Computed values

Q: What does r²SCAN+rVV10 give for Si(100)-(2×1) with one OH and one H on each dimer (OH all on the same side of the row) and adsorbed COS (intact molecule, surface coverage 0.85 nm^-2) (remark: at best metastable, as a reacted form is lower in r2SCAN+rVV10)?
A: The slab deformation energy is 0.02 eV, the distortion energy of the adsorbate, E_dist,ads is 0.00 eV, the ΔE_int of the deformed adsorbate and slab is -0.29 eV, the E_ads,nl (nonlocal dispersion part of the adsorption energy) is -0.13 eV, the adsorption ΔZPE is 0.01 eV and the highest-frequency harmonic mode of the adsorbate is 2098 1/cm.

Q: What does r²SCAN+rVV10 give for thiophene adsorbed on α-cristobalite SiO2(101) with 2.4 OSiMe3 and 2.4 OH per nm² (intact molecule, surface coverage 0.61 nm^-2) (remark: one of several forms of this termination)?
A: The slab deformation energy is 0.03 eV, the distortion energy of the adsorbate, E_dist,ads is 0.00 eV, the ΔE_int of the deformed adsorbate and slab is -0.54 eV and the E_ads,nl (nonlocal dispersion part of the adsorption energy) is -0.34 eV.

Task: estimate the r²SCAN+rVV10 result for HfCl4 adsorbed on the hydroxylated (1-102) surface of α-Al2O3 carrying 4.1 terminal and 4.1 bridging OH per nm² (intact molecule, surface coverage 0.82 nm^-2) (remark: a bond of the surface opens).
Answer: slab deformation energy 2.82 eV, distortion energy of the adsorbate, E_dist,ads 3.59 eV, ΔE_int of the deformed adsorbate and slab -9.82 eV, E_ads,nl (nonlocal dispersion part of the adsorption energy) -0.72 eV, adsorption ΔZPE 0.05 eV and highest-frequency harmonic mode of the adsorbate 395 1/cm

Task: estimate the r²SCAN+rVV10 result for adsorbed GeH4 on amorphous HfO2 at an OH coverage of 6.7 groups per nm² (intact molecule, surface coverage 0.84 nm^-2) (remark: one small patch, and a learned potential made the glass).
Answer: slab deformation energy 0.01 eV, distortion energy of the adsorbate, E_dist,ads 0.00 eV, ΔE_int of the deformed adsorbate and slab -0.42 eV, E_ads,nl (nonlocal dispersion part of the adsorption energy) -0.26 eV, adsorption ΔZPE 0.03 eV and highest-frequency harmonic mode of the adsorbate 2185 1/cm

Q: What does r²SCAN+rVV10 give for SiH3(NMe2) adsorbed on bare rutile TiO2(110) (coverage 0.87 per nm², intact) (remark: at best metastable, as a reacted form is lower in r2SCAN+rVV10)?
A: The slab deformation energy is 0.39 eV, the distortion energy of the adsorbate, E_dist,ads is 0.27 eV, the ΔE_int of the deformed adsorbate and slab is -1.87 eV and the E_ads,nl (nonlocal dispersion part of the adsorption energy) is -0.49 eV.

Q: What does r²SCAN+rVV10 give for AlMe3 adsorbed on amorphous Si3N4 with 4.3 NH2 and 4.3 NH per nm² (intact molecule, surface coverage 0.86 nm^-2) (remark: one small patch, and a learned potential made the glass; the surface is metastable, as it has a lower form)?
A: The slab deformation energy is 0.27 eV, the distortion energy of the adsorbate, E_dist,ads is 0.48 eV, the ΔE_int of the deformed adsorbate and slab is -2.40 eV and the E_ads,nl (nonlocal dispersion part of the adsorption energy) is -0.39 eV.

Q: What does r²SCAN+rVV10 give for HfCl4 adsorbed on the clean NiAl(110) surface (intact molecule, surface coverage 1.08 nm^-2)?
A: The slab deformation energy is 0.18 eV, the distortion energy of the adsorbate, E_dist,ads is 2.76 eV, the ΔE_int of the deformed adsorbate and slab is -4.50 eV, the E_ads,nl (nonlocal dispersion part of the adsorption energy) is -0.62 eV, the adsorption ΔZPE is 0.01 eV and the highest-frequency harmonic mode of the adsorbate is 309 1/cm.

Task: estimate the r²SCAN+rVV10 result for CF3 adsorbed on TiN(111) with a full monolayer of NH at the next N lattice sites (intact molecule, surface coverage 1.08 nm^-2) (remark: an idealized termination; a bond of the surface opens).
Answer: slab deformation energy 1.75 eV, distortion energy of the adsorbate, E_dist,ads 0.69 eV, ΔE_int of the deformed adsorbate and slab -4.86 eV, E_ads,nl (nonlocal dispersion part of the adsorption energy) -0.28 eV, adsorption ΔZPE 0.06 eV and highest-frequency harmonic mode of the adsorbate 1253 1/cm

Q: What does r²SCAN+rVV10 give for atomic N adsorbed on bare NiSi(010), in the setting Pnma, whose b is the shortest axis (coverage of 0.89 × 10¹⁴ cm⁻²) (remark: the thin slab distorts; the surface is metastable, as it has a lower form)?
A: The slab deformation energy is 0.24 eV, the ΔE_int of the deformed adsorbate and slab is -6.19 eV, the E_ads,nl (nonlocal dispersion part of the adsorption energy) is -0.12 eV, the adsorption ΔZPE is 0.10 eV and the highest-frequency harmonic mode of the adsorbate is 862 1/cm.

Task: estimate the r²SCAN+rVV10 result for Hf(NEt2)4 adsorbed on bare Cu(111) (coverage 0.67 per nm², intact).
Answer: slab deformation energy 0.01 eV, distortion energy of the adsorbate, E_dist,ads 0.16 eV, ΔE_int of the deformed adsorbate and slab -1.79 eV and E_ads,nl (nonlocal dispersion part of the adsorption energy) -1.11 eV

Task: estimate the r²SCAN+rVV10 result for NH3 on H-covered Ru(0001) (θ_H = 1 ML, fcc hollows) (intact molecule, surface coverage 0.99 nm^-2).
Answer: slab deformation energy 0.25 eV, distortion energy of the adsorbate, E_dist,ads 0.01 eV, ΔE_int of the deformed adsorbate and slab -0.66 eV, E_ads,nl (nonlocal dispersion part of the adsorption energy) -0.18 eV, adsorption ΔZPE 0.12 eV and highest-frequency harmonic mode of the adsorbate 3567 1/cm

Q: What does r²SCAN+rVV10 give for Si2H6 on Ge(100)-(2×1) with each dimer atom capped by a single H (intact molecule, surface coverage 0.78 nm^-2)?
A: The slab deformation energy is 0.01 eV, the distortion energy of the adsorbate, E_dist,ads is 0.05 eV, the ΔE_int of the deformed adsorbate and slab is -0.43 eV and the E_ads,nl (nonlocal dispersion part of the adsorption energy) is -0.27 eV.